Simulation summary

Formula & Symmetry & Theory & Remark & E$_{f}$ [eV/atom] \\
\hline
Zr$_{2}$VSSe$_{5}$ & No. 156 & TM & doubtful: it includes the strain energy of another functional's geometry & -1.15 \\
CsPCl$_{6}$ & No. 216 & LDA & - & -1.40 \\
Mg$_{2}$Fe$_{3}$Ga & No. 166 & SevenNet-l3i5 (machine-learned potential) & - & -0.07 \\
HfTaNb$_{2}$S$_{8}$ & No. 12 & HSE06+D3(BJ) & doubtful: it includes the strain energy of another functional's geometry & -1.36 \\
ordered Cd$_{0.125}$Zn$_{0.875}$Te & No. 156 & r²SCAN & - & -0.55 \\
NbW3Se5Te3 & P3m1 & HSE06+D3(BJ) & doubtful: it includes the strain energy of another functional's geometry & -0.47 \\
BaHfSb$_{2}$O$_{8}$ & No. 12 & LAK & doubtful: it includes the strain energy of another functional's geometry & -2.42 \\
CsIF$_{6}$ & No. 166 & PBEsol & - & -1.95 \\
CoNi3Ag2 & P3m1 & MACE-MPA-0 (machine-learned potential) & - & 0.19 \\
Sr3Cu2Fe2O5Se2 & I4/mmm & LDA & doubtful: it includes the strain energy of another functional's geometry & -1.92 \\
In3AuSb4 & P4/mmm & PBEsol & - & -0.01 \\
TiNb2AlC2 & P63/mmc & PBEsol & - & -0.74 \\
Mn$_{5}$Co$_{6}$In & No. 65 & r²SCAN & doubtful: it includes the strain energy of another functional's geometry & -0.07 \\
MoRuCo & No. 38 & LAK & doubtful: it includes the strain energy of another functional's geometry & 0.30 \\
Sr$_{2}$ZrTaO$_{6}$ & No. 225 & PBEsol & - & -3.14 \\
LuSbO$_{4}$ & No. 88 & r2SCAN+D3(BJ) & - & -2.60 \\
In2Pd6B & Fm-3m & HSE06 & doubtful: it includes the strain energy of another functional's geometry & -0.68 \\
NbIr$_{2}$Fe & No. 63 & r²SCAN & doubtful: it includes the strain energy of another functional's geometry & -0.37 \\
Hf$_{3}$Ta$_{2}$WN$_{6}$ & No. 156 & HSE06 & doubtful: it includes the strain energy of another functional's geometry & -1.29 \\
La$_{3}$Te$_{4}$ & No. 166 & r2SCAN+rVV10 & - & -1.74 \\
V$_{6}$MoFe & No. 123 & SCAN+rVV10 & - & -0.09 \\
Ga$_{2}$CS & No. 115 & HSE06 & doubtful: it includes the strain energy of another functional's geometry & -0.20 \\
AgSc4AlSe8 & P-42m & r²SCAN & - & -1.38 \\
Y$_{2}$TaAs$_{3}$O & No. 71 & PBEsol & - & -1.29 \\